Computed values

Q: What does DFT-PBEsol give for Ge2SSe3 (space group C2) (remark: doubtful)?
A: The hole mass (harmonic mean over directions) is 1.256 m_e.

Task: estimate the LDA (VWN) result for B2 Ni13 Y3 (space group #191) ((0001)-plane biaxial strain: +1.5%).
Answer: density of states within about 0.4 eV of the Fermi level 0.809 states/eV per atom and largest spin moment on one atom 0.000 μB

Q: What does PET-OMat-S (machine-learned potential) give for C2 Si1 Ti4 Zn1 (space group #187)?
A: The elastic constant C44 is 73.17 GPa.

Task: estimate the DFT-PBEsol result for Mg4 S1 Se1 Te2 (space group #111) ((001)-plane biaxial strain: -1%).
Answer: static permittivity 8